| Compound | System | Method | Remark | Si vacancy migration energy along [1-10] [eV] | Si vacancy migration energy along [33-2] [eV] |
|---|---|---|---|---|---|
| Si self-diffusion along the Σ11 (113)[1-10] symmetric tilt grain boundary in diamond-cubic Si | charge state 0 | r²SCAN | not checked against measurements; not relaxed in its magnetic state | 1.51 | 1.51 |